## Fe$_{2}$Co$_{3}$Ni$_{3}$ (P$\bar{4}$m2, tetragonal)
PET-OMat-S (machine-learned potential) results
ΔH$_{f}$: 0.0 eV per atom

## Pb$_{2}$BiTaO$_{6}$ (P4/mmm, tetragonal)
DFT-LDA results
DOS near E$_{F}$ (about ±0.2 eV): 0.170 states/eV per atom

## Li$_{7}$NbO$_{6}$ (R3, rhombohedral)
DFT (PBEsol) results
calculated E$_{g}$: 3.8 eV

## rock-salt magnesium monoxide
r²SCAN+rVV10 results
effective mass of electrons: 0.37 m0